| Crystal | Space group | Theory | Bulk modulus [GPa] |
|---|---|---|---|
| Bi₂SnBa₂ | #71 | PBEsol | 36 |